Task: estimate the rev-vdW-DF2//PBE0-D3(BJ) result for the gas-phase reaction AlH2(EtCp) → AlH(EtCp) + H (remark: not checked against measurements).
Answer: reaction enthalpy at 298 K 325.5 kJ/mol

Q: What does transition-state theory on rev-vdW-DF2//r²SCAN+rVV10 give for the reaction [C2H6N]* + Ru(EtCp)(dmpd) → dmpd* + [C2H6N]Ru(EtCp) (Ru(EtCp)(dmpd) = (2,4-dimethylpentadienyl)(ethylcyclopentadienyl)ruthenium) at a full inhibitor layer of bis(dimethylamino)dimethylsilane (bound by SiMe2(NMe2)2 → SiC4H12N* + C2H6N*; 1.1 per nm²) on bare TiN(100) (1.78 nm² cell, gas at 10 Pa) (remark: not checked against measurements; a higher saddle may lie on the way; a structure isn't fully relaxed; an upper limit; from a constrained structure, not a true saddle; the true top may be higher; with estimated vibrations)?
A: The log10 of the reaction probability per collision (250 °C) is -38.0.

Task: estimate the LAK on r²SCAN geometries result for an O atom (bonded to 3 In and 1 Ga; 3.82 Å from the defect) at an O vacancy holding one H (charge +1; as H on metal; the missing O was bonded to 3 In and 1 Ga; nearest metals Ga at 1.9 Å, In at 2.5 Å, In at 2.5 Å, In at 2.6 Å and Ga at 3.3 Å) in amorphous InGaZnO4 of low density (5.53 g/cm³) (remark: such values missed their lab check; a learned potential made the glass).
Answer: quadrupole coupling C_Q of ¹⁷O -2.03 MHz

Q: What does rev-vdW-DF2 give for SiH2Br2* → SiH2Br* + Br* on the Si-terminated tetragonal MoSi2(112) surface?
A: The Br-Si distance in the transition state (breaking bond) is 2.42 Å, the magnitude of the transition state's imaginary frequency (rigid slab) is 110 cm-1, the net Bader charge on the adsorbate in the transition state is -0.13 e and the zero-point correction to the forward barrier is -0.03 eV.

Q: What does rev-vdW-DF2//r²SCAN+rVV10 give for the reaction [C4H7O]* + Ru(tmm)(CO)3 → [C4H7O]Ru(tmm)(CO)2* + CO (Ru(tmm)(CO)3 = tricarbonyl(trimethylenemethane)ruthenium) at a full inhibitor layer of butanal (bound by butanal → C4H7O* + ½ H2; 4.0 per nm²), less one molecule per cell, on W(110) (clean surface) (supercell area of 1.48 nm²) (remark: not checked against measurements; from a constrained structure, not a true saddle)?
A: The transition-state energy (relative to the separated reactants) is 0.10 eV and the activation barrier (from the adsorbed state) is 0.83 eV.

Task: estimate the r²SCAN + T-matrix and Boltzmann transport result for F at the C position in 4H-CSi (P63mc, #186) (4H polytype, off-center F on the hexagonal C site, charge state -1, free-carrier scattering neglected, defect concentration 1×10²⁰ cm⁻³, directionally averaged) (remark: this method missed its lab check on dopants that give free carriers).
Answer: lattice thermal conductivity at 300 K (with only the defect's mass change) 416 W/(m K)

Task: estimate the LAK on r²SCAN geometries result for a Ga atom (bonded to 4 O; 3.78 Å from the defect) at an O vacancy (charge +2; the missing O was bonded to 1 In and 2 Ga; nearest metals Ga at 2.2 Å, In at 2.6 Å, Ga at 3.0 Å, Zn at 3.4 Å and In at 3.5 Å) in amorphous In-Ga-Zn oxide (In:Ga:Zn = 1:3:2) (remark: such values missed their lab check; a learned potential made the glass; includes a lasting rearrangement of the glass).
Answer: quadrupole coupling C_Q of ⁷¹Ga -7.2 MHz

Q: What does transition-state theory on rev-vdW-DF2//r²SCAN+rVV10 give for the reaction O-H* + Si(nPr)(OMe)3 → O-Si(nPr)(OMe)2* + MeOH (Si(nPr)(OMe)3 = trimethoxy(propyl)silane) on amorphous Ta2O5 with 4.7 OH/nm² (lateral cell area 1.27 nm², under 10 Pa of gas) (remark: not checked against measurements; one patch of a glass that a learned potential made; other bonds change too; the slab has a lower form)?
A: The Arrhenius activation energy of desorption of the gaseous product (250 °C) is 0.62 eV and the log10 of the rate constant of desorption of the gaseous product in s⁻¹ (250 °C) is 10.2.

Q: What does transition-state theory on PBE0-D3(BJ) give for the gas-phase reaction RuF3 + NH3 → RuF2(NH2) + HF (remark: not checked against measurements; the saddle lies below the separated products; a ground state's spin is unsure; the reactants first form a complex; the products need a change of spin; the barrier from the reactants' complex may be much higher; at the collision or kT/h limit)?
A: The log10 of the rate per molecule in s⁻¹ under 100 Pa of the co-reactant (200 °C) is 7.0.

Task: estimate the B2GP-PLYP-D3(BJ)//ωB97X-D3(BJ) result for the gas-phase dissociation AsMe2(NCO) → AsMe2 + NCO (remark: not checked against measurements).
Answer: bond dissociation energy at 0 K 3.61 eV

Task: estimate the rev-vdW-DF2 result for O2 adsorbed on bare C54-TiSi2(001) (coverage 0.64 per nm², reacted: split into 2 × O (on Si and Ti), 1 O-O bond opened) (remark: not checked against measurements; the thin slab distorts; the surface is metastable, as it has a lower form; other products may be lower).
Answer: reactive adsorption energy from the gas (negative if exothermic) -8.04 eV

Task: estimate the PBEsol ΔSCF on r²SCAN geometries result for F on O's site next to a vacancy of O in rutile GeO2 (P42/mnm) (charge +1, atom: F with 3 Ge at 1.87 to 2.09 Å, part of the defect) (remark: such values missed their lab check, which had only other elements).
Answer: core-level F 1s binding-energy shift (relative to F on O's site at charge +1) -0.49 eV

Q: What does r²SCAN+rVV10//rev-vdW-DF2 give for Al(CH3)3 adsorbed on Al-terminated RuAl(100) precovered with 1.2 (EtCp) per nm² (1.61 nm² cell) (remark: the same calculation in rev-vdW-DF2 missed its lab check on clean surfaces; the search may have missed a lower arrangement of the layer)?
A: The adsorption energy (negative if bound) is -1.46 eV.

Task: estimate the r²SCAN + T-matrix and Boltzmann transport result for Mg at the Ga position in beta-Ga2O3 (C2/m, #12) (octahedrally coordinated Ga site, q = -1, defect density 1e20 cm⁻³, without phonon-carrier scattering, orientation-averaged) (remark: this method missed its lab check on dopants that give free carriers; the defect's scattering is probably a little low; probably a little high, from the phonon mesh).
Answer: reduction of the lattice thermal conductivity at 300 K 4.5 % and added thermal resistivity at 300 K 2.5 m K/kW

Q: What does CCSD(T)//ωB97X-D3(BJ) give for gaseous TiCl(NH2) (name: amidochlorotitanium) (remark: not checked against measurements)?
A: The vertical ionization energy is 7.39 eV and the adiabatic ionization energy is 7.17 eV.

Q: What does r²SCAN+rVV10 give for the etch step (*O)3Sn(OH) + HF(g) + H2O(g) → (*O)3SnF + H2O(g) + H2O(g) (HF replacing OH, with H2O as the proton's relay; Sn in place of the reacting Si atom) on α-cristobalite SiO2(101) at a single-silanol coverage of 4.9 groups/nm² (in-plane cell area of 1.63 nm²)?
A: The highest occupied level of the slab (before the step, relative to vacuum) is -8.28 eV, the lowest unoccupied level of the slab (before the step, relative to vacuum) is -3.25 eV, the highest occupied level of the slab (after the step, with any gaseous product gone, relative to vacuum) is -8.27 eV and the lowest unoccupied level of the slab (after the step, with any gaseous product gone, relative to vacuum) is -3.31 eV.